Within r2SCAN+rVV10 and r2SCAN, orthorhombic potassium tetrathioantimonate is found to have an elastic modulus c11 of 32.0 GPa, an elastic modulus c12 of 15.5 GPa, an elastic modulus c13 of 10.3 GPa, an elastic modulus c22 of 31.2 GPa, an elastic modulus c23 of 7.3 GPa and an elastic modulus c33 of 44.7 GPa.

Holes in MgGaAlTe3Se [P1] was studied in HSE06 + SOC, where its Seebeck coefficient α for a doping density of 1e+18/cm³ at 300 K equals 479 μV K⁻¹, its Seebeck coefficient α for a doping density of 1e+19/cm³ at 300 K equals 289 μV K⁻¹, its Seebeck coefficient α for a doping density of 1e+20/cm³ at 300 K equals 144 μV K⁻¹ and its Seebeck coefficient α for a doping density of 1e+21/cm³ at 300 K equals 65 μV K⁻¹.

ZnMn2O4 [I41/amd] (at 300 K) was studied in r2SCAN+U, where its cubic-to-harmonic force ratio in percent at classical thermal displacements equals 16, its four-phonon share of heat-carrying phonon scattering in per cent equals 5 and its percentage of lattice thermal conductivity from wave-like tunnelling equals 3.

magnesium mercury selenide (MgHgSe2) [R3m] (300 K) was studied in r2SCAN+rVV10, where its cubic-to-harmonic force ratio in percent at classical thermal displacements equals 27, its four-phonon share of heat-carrying phonon scattering in per cent equals 38 and its percentage of lattice thermal conductivity from wave-like tunnelling equals 7.

Within r2SCAN+U, NiMgGe2O6 [C2/c] is found to have a √⟨u_a²⟩ of Mg at 298 K of 0.085 angstrom, a root-mean-square displacement of magnesium atoms along b at 298 K of 0.082 angstrom, a square root of the c-axis mean-square displacement (MSD) of Mg at 298 K of 0.079 angstrom, a √⟨u_a²⟩ of Ni at 298 K of 0.071 angstrom, a root-mean-square displacement of nickel atoms along b at 298 K of 0.072 angstrom and a square root of the c-axis mean-square displacement (MSD) of Ni at 298 K of 0.067 angstrom.

Within r2SCAN + SOC, ThGa2 [P6/mmm] (remark: The undoped crystal's own electrons and holes change the coefficient by 10 μV/K or more up to 10²¹ per cm³ at 300 K, up to 10²¹ at 600 K and up to 10²¹ at 900 K, and the second set's often at heavier doping and lower temperature too. Those values, of which some even have their sign reversed, hang on the overlap, and on giving electrons and holes the same relaxation time. r2SCAN can close a real gap) is found to have an undoped Seebeck coefficient α at 300 K (scattering rate ∝ DOS) of -7 μV K⁻¹, an undoped Seebeck coefficient α at 600 K (scattering rate ∝ DOS) of -6 μV K⁻¹ and an undoped Seebeck coefficient α at 900 K (scattering rate ∝ DOS) of -1 μV K⁻¹.

Within r2SCAN, the Mg-Pt-Zn compound MgPtZn2 [I4/mmm] is found to have a Drude plasma energy of 6.7 eV, a vF,rms of 1.09 ×10⁶ m/s, a Fermi-level density of states g(EF) summed over spin of 0.21 per eV per atom, a λep of 0.30, an electron–phonon transport coupling constant λtr of 0.32 and a phonon energy at which the cumulative transport electron-phonon coupling reaches half its total of 9.9 meV.

Within r2SCAN, ZnBe2Te3 [Cc] (remark: signs depend on the cell's orientation) is found to have an electronic part of the linear electro-optic coefficient r33 of -1.78 pm/V, an electronic part of the linear electro-optic coefficient r21 of -1.22 pm/V, an electronic part of the linear electro-optic coefficient r62 of -1.23 pm/V, an electronic part of the linear electro-optic coefficient r11 of 1.27 pm/V, an electronic part of the linear electro-optic coefficient r51 of 0.86 pm/V and an electronic part of the linear electro-optic coefficient r23 of 0.85 pm/V.

ScMo [P4/nmm] was studied in r2SCAN, where its Tc (μ* = 0.10) equals 0.00 K and its Tc (μ* = 0.16) equals 0.00 K.

Within r2SCAN+U, lanthanum scandium titanium oxide (La2ScTiO6) [P2_1/c] is found to have a root-mean-square displacement of La along one axis at 0 K of 0.034 angstrom, a root-mean-square displacement of Sc along one axis at 0 K of 0.039 angstrom, a root-mean-square displacement of Ti along one axis at 0 K of 0.038 angstrom and a root-mean-square displacement of O along one axis at 0 K of 0.059 angstrom.

Within r2SCAN, yttrium magnesium sulfide (Y4MgS7) [Cm] is found to have a wavenumber of the highest-lying longitudinal polar phonon of 363 cm⁻¹.

Within r2SCAN+U, rubidium vanadyl phosphate [P2_12_12_1] is found to have a specific heat at constant volume at 298 K of 0.557 J/g·K.

Within r2SCAN+rVV10, Cs2Ge2S5 [C2/c] is found to have a phonon cutoff frequency of 474 cm⁻¹, a highest LO phonon frequency at Γ of 473 cm⁻¹, a mean phonon frequency of 186 cm⁻¹, a first-moment Debye temperature of 357 K, a largest gap in the phonon spectrum of 130 cm⁻¹ and a vibrational zero-point energy of 34.6 meV atom⁻¹.

Within r2SCAN and HSE06, calcium copper platinum oxide (Ca7CuPt2O12) [C2] is found to have a wavenumber of the highest-lying longitudinal polar phonon of 672 cm⁻¹.

yttrium germanide (YGe2) [Cmmm] (300 K) was studied in r2SCAN (remark: metallic, and in good metals electrons carry most of the heat; the lattice part leaves out scattering by electrons, so may be too high), where its electronic thermal conductivity κe at 300 K estimated using the Wiedemann-Franz law equals 13 W/mK, its κph ∥ a equals 1.6 W/mK, its lattice contribution to the b-axis thermal conductivity equals 0.72 W/mK and its c-axis lattice thermal conductivity equals 2.1 W/mK.

Within r2SCAN+rVV10, cesium barium uranium selenide (Cs3Ba2USe6) [C2/m] (300 K) is found to have an ω at 50% κph accumulation (100 nm grains) of 37 cm⁻¹ and an ω at 90% κph accumulation (100 nm grains) of 93 cm⁻¹.